{"compound": "Mg2SnSiO6", "space_group": "No. 146", "method": "GGA-PBEsol", "density [g/cm³]": 4.838, "mean distance to the nearest neighbour [Å]": 1.882, "lattice constant a [Å]": 5.043, "lattice constant c [Å]": 13.62, "mean distance from Si to its 6 nearest neighbours [Å]": 1.825, "mean distance from Sn to its 6 nearest neighbours [Å]": 2.073}
{"compound": "BST 50/50 (BaSrTi2O6)", "space_group": "No. 225", "method": "GGA-PBE", "density [g/cm³]": 5.449, "mean distance to the nearest neighbour [Å]": 2.160, "lattice constant a [Å]": 7.979, "mean distance from Ti to its 6 nearest neighbours [Å]": 1.995}
{"compound": "MnInV2O8", "space_group": "C2/m", "method": "LDA", "density [g/cm³]": 4.584, "mean distance to the nearest neighbour [Å]": 1.733, "lattice constant a [Å]": 8.159, "lattice constant b [Å]": 5.581, "lattice constant c [Å]": 6.360, "β of the conventional cell [°]": 91.45}
{"compound": "AgCoAlO3", "space_group": "No. 44", "method": "GGA-PBE", "remark": "not the ground state", "density [g/cm³]": 5.887, "mean distance to the nearest neighbour [Å]": 1.970, "lattice constant a [Å]": 3.401, "lattice constant b [Å]": 3.733, "lattice constant c [Å]": 10.74, "mean distance from Al to its 5 nearest neighbours [Å]": 1.863}
{"compound": "FeCoTi2", "space_group": "No. 225", "method": "GGA-PBEsol", "density [g/cm³]": 6.980, "mean distance to the nearest neighbour [Å]": 2.534, "lattice constant a [Å]": 5.851, "mean distance from Fe to its 8 nearest neighbours [Å]": 2.534, "mean distance from Co to its 8 nearest neighbours [Å]": 2.534}
{"compound": "Al2Ga2SbAs3", "space_group": "Cmm2", "method": "GGA-PBE", "density [g/cm³]": 4.434, "mean distance to the nearest neighbour [Å]": 2.524, "lattice constant a [Å]": 8.296, "lattice constant b [Å]": 8.312, "lattice constant c [Å]": 5.865, "mean distance from Al to its 4 nearest neighbours [Å]": 2.536}
{"compound": "Mg3ZnO4", "space_group": "No. 215", "method": "GGA-PBE", "density [g/cm³]": 3.432, "mean distance to the nearest neighbour [Å]": 1.992, "lattice constant a [Å]": 4.609, "mean distance from Zn to its 4 nearest neighbours [Å]": 2.018, "mean distance from Mg to its 4 nearest neighbours [Å]": 1.988}
{"compound": "Co2Pd2N", "space_group": "No. 123", "method": "GGA-PBE", "density [g/cm³]": 9.492, "mean distance to the nearest neighbour [Å]": 2.095, "mean distance from Co to its 2 nearest neighbours [Å]": 1.901, "mean distance from Pd to its 2 nearest neighbours [Å]": 2.387}
{"compound": "MgZnSi2O6", "space_group": "No. 146", "method": "GGA-PBE", "density [g/cm³]": 4.364, "mean distance to the nearest neighbour [Å]": 1.832, "lattice constant a [Å]": 4.792, "lattice constant c [Å]": 13.88, "mean distance from Si to its 6 nearest neighbours [Å]": 1.812}
{"compound": "Zn2HfZrO6", "space_group": "No. 146", "method": "GGA-PBEsol", "density [g/cm³]": 7.158, "mean distance to the nearest neighbour [Å]": 2.007, "mean distance from Zr to its 6 nearest neighbours [Å]": 2.102, "mean distance from Hf to its 6 nearest neighbours [Å]": 2.079}
{"compound": "Sc3AlN4", "space_group": "No. 221", "method": "GGA-PBE", "density [g/cm³]": 4.161, "mean distance to the nearest neighbour [Å]": 2.215, "lattice constant a [Å]": 4.430, "mean distance from Sc to its 6 nearest neighbours [Å]": 2.215, "mean distance from Al to its 6 nearest neighbours [Å]": 2.215}
{"compound": "Yb4SeS3", "space_group": "No. 221", "method": "r²SCAN", "density [g/cm³]": 8.075, "mean distance to the nearest neighbour [Å]": 2.815, "lattice constant a [Å]": 5.629, "mean distance from Se to its 6 nearest neighbours [Å]": 2.815, "mean distance from S to its 6 nearest neighbours [Å]": 2.815}
{"compound": "Na2LiTlTe3", "space_group": "No. 123", "method": "GGA-PBE", "density [g/cm³]": 4.416, "mean distance to the nearest neighbour [Å]": 3.069, "lattice constant a [Å]": 6.138, "lattice constant c [Å]": 6.390, "mean distance from Li to its 4 nearest neighbours [Å]": 3.069, "mean distance from Na to its 4 nearest neighbours [Å]": 3.132}
{"compound": "Al3GaSb4", "space_group": "No. 215", "method": "GGA-PBEsol", "density [g/cm³]": 4.540, "mean distance to the nearest neighbour [Å]": 2.661, "lattice constant a [Å]": 6.156, "mean distance from Ga to its 4 nearest neighbours [Å]": 2.657, "mean distance from Al to its 4 nearest neighbours [Å]": 2.668}
{"compound": "Cs7K5In2As6", "space_group": "No. 6", "method": "GGA-PBE", "density [g/cm³]": 3.547, "mean distance to the nearest neighbour [Å]": 3.168, "lattice constant a [Å]": 10.35, "lattice constant b [Å]": 6.337, "lattice constant c [Å]": 12.96, "β of the conventional cell [°]": 96.63}
{"compound": "Hg3SI", "space_group": "No. 221", "method": "GGA-PBE", "density [g/cm³]": 8.008, "mean distance to the nearest neighbour [Å]": 2.925, "lattice constant a [Å]": 5.403, "mean distance from Hg to its 2 nearest neighbours [Å]": 2.702}
{"compound": "Bi5SbNi6", "space_group": "R32", "method": "GGA-PBEsol", "density [g/cm³]": 11.35, "mean distance to the nearest neighbour [Å]": 2.606, "lattice constant a [Å]": 7.047, "lattice constant c [Å]": 15.50, "mean distance from Bi to its 6 nearest neighbours [Å]": 2.696, "mean distance from Sb to its 6 nearest neighbours [Å]": 2.610}
{"compound": "Ag2Cu3Al5", "space_group": "No. 12", "method": "GGA-PBE", "density [g/cm³]": 5.780, "mean distance to the nearest neighbour [Å]": 2.519, "lattice constant a [Å]": 12.24, "lattice constant b [Å]": 4.165, "lattice constant c [Å]": 7.364, "β of the conventional cell [°]": 124.1}
{"compound": "MgCd2C3N6", "space_group": "No. 12", "method": "GGA-PBEsol", "density [g/cm³]": 4.149, "mean distance to the nearest neighbour [Å]": 1.502, "lattice constant a [Å]": 5.957, "lattice constant b [Å]": 10.31, "lattice constant c [Å]": 5.195, "β of the conventional cell [°]": 112.2}
{"compound": "Ni6Al2In7", "space_group": "R3", "method": "GGA-PBE", "density [g/cm³]": 7.717, "mean distance to the nearest neighbour [Å]": 2.563, "lattice constant a [Å]": 7.590, "lattice constant c [Å]": 15.65, "mean distance from In to its 6 nearest neighbours [Å]": 2.710, "mean distance from Al to its 6 nearest neighbours [Å]": 2.692}
{"compound": "ZrPtGe2", "space_group": "Pmma", "method": "LDA", "density [g/cm³]": 10.69, "mean distance to the nearest neighbour [Å]": 2.637, "lattice constant a [Å]": 7.512, "lattice constant b [Å]": 3.710, "lattice constant c [Å]": 4.811, "mean distance from Ge to its 8 nearest neighbours [Å]": 2.722}
{"compound": "In3Ga3Sb5P", "space_group": "No. 157", "method": "GGA-PBEsol", "density [g/cm³]": 5.529, "mean distance to the nearest neighbour [Å]": 2.581, "lattice constant a [Å]": 7.576, "lattice constant c [Å]": 7.211, "mean distance from Sb to its 4 nearest neighbours [Å]": 2.729, "mean distance from P to its 4 nearest neighbours [Å]": 2.497}
{"compound": "Dy2TaNbO8", "space_group": "P2", "method": "GGA-PBEsol", "remark": "doubtful: the cells may be in different spin or electronic states, so their differences needn't come from the stated change", "density [g/cm³]": 8.300, "mean distance to the nearest neighbour [Å]": 1.973, "lattice constant a [Å]": 5.111, "lattice constant b [Å]": 5.418, "lattice constant c [Å]": 5.287, "β of the conventional cell [°]": 96.68}
{"compound": "PdCo5NiAgIn4", "space_group": "Pmm2", "method": "GGA-PBE", "density [g/cm³]": 8.304, "mean distance to the nearest neighbour [Å]": 2.566, "lattice constant a [Å]": 4.520, "lattice constant b [Å]": 5.089, "lattice constant c [Å]": 8.927, "mean distance from Ni to its 10 nearest neighbours [Å]": 2.594}